DFT results

Q: What does LAK on r2SCAN geometries give for an O atom (bonded to 2 Ga and 1 Zn; 3.70 Å from the defect) at interstitial H (charge -1; as H on metal; nearest metals Zn at 1.6 Å, Zn at 1.7 Å, In at 3.3 Å, Zn at 3.4 Å and Zn at 3.4 Å) in low-density a-InGaZnO4 (ρ = 5.24 g/cm³) (remark: such values missed their lab check; a learned potential made the glass; usually not the lowest form at this charge)?
A: The electric quadrupole coupling constant C_Q of the O-17 nucleus is 5.00 MHz.